Simulation summary

DFT (r2SCAN) gives In2B2PAs3 (Cm) (-1.5% biaxial strain in the (010) plane) a longest In bond length in the first coordination shell of 2.608 Å and a lattice strain Δd/d0 of the (010) planes of 1.096 %.
DFT (r2SCAN) gives Ba2SnIn (Cm) (-3% uniaxial strain along [100]) a longest In bond length in the first coordination shell of 2.938 Å and an average strain perpendicular to the loading direction of 0.837 %.